[transition-state theory on optB88-vdW//r²SCAN+rVV10] methylated amorphous SiO2 (a model of SiOCH), with 2.8 Si-CH3 and 1.4 OH per nm², carrying the product of O-H* + RuCp2 → O-Ru(C5H5)* + CpH, H2 adsorbed, 1.45 nm² cell, gas at 10 Pa (remark: not checked against measurements; one patch of a glass that a learned potential made; the slab may have a lower form): log10 of the equilibrium fractional coverage by the intact molecule at 250 °C, ignoring reactions = -7.7